Simulation summary

With r2SCAN+rVV10, we obtain for the band of the O-H stretch of weakly hydrogen-bonded OH bonded to Si (the higher in wavenumber of 2 such; one mode per cell) at the reacting site before the step Ga-O-H* + HfCl4 → Ga-O-HfCl3* + HCl (earlier: GaMe3 binds at O-H and loses Me as CH4, then H2O replaces the grafted group's Me with OH, releasing CH4 (twice)) on alpha-cristobalite SiO2 (101) surface carrying 4.9 × 10¹⁴ single silanols/cm² (1.6 nm² cell) (remark: such values missed their lab check in r2SCAN+rVV10) a band position (harmonic approximation) of 3769 cm-1 and a harmonic frequency of the deuterated isotopologue (D replacing H) of 2745 cm-1.

Calculations on C at an interstitial site near the interface of nitrided SiO2 on 4H-SiC(11-20) (0.1 Å into the amorphous SiO2 from interface 2, bonded to 1 H + 1 N + 1 Si at charge +2, bonded to 1 O + 2 Si at charge -2) with HSE06 hybrid DFT (remark: one site in one model; its rebonding leaves an atom further out short of a bond) yield a net spin moment of the cell at charge -2 of 0.00 μ_B, a nearest-neighbor distance of the C atom, to O, charge state -2 of 1.464 Å and a partial charge of the carbon atom from intrinsic atomic orbitals, charge state -2 of -0.80 e.